With DFT-r2SCAN, we obtain for CsAuGa (Cmce) an energy of formation of -0.23 eV per atom.